Simulation summary

* Ag2ClBr (I-42d), (110) surface, 6.4 Å film: TASK computed min. direct gap 2.991 eV
* (010)-oriented orthorhombic AuAg4Sn surface (Amm2), 9.2 Å film: GGA-PBEsol work function Φ 4.42 eV
* orthorhombic Mg5In6Al (Immm), Mg_In^{0} (next to 1 Al, 4 In and 7 Mg), 36-atom cell: DFT-LDA density of states N(E) averaged over approximately EF ± 0.4 eV 0.397 states/eV per atom
* (010)-oriented monoclinic ZrVS4 surface (Pc), 12.0 Å film: BLYP work function Φ 4.87 eV